At the DFT-PBE level, a 2D sheet of In$_{6}$TeSe$_{3}$S$_{2}$ shows a mixing energy relative to isostructural In$_{3}$Se$_{2}$S and In$_{3}$Te$_{2}$S sheets of -1.855 meV/atom.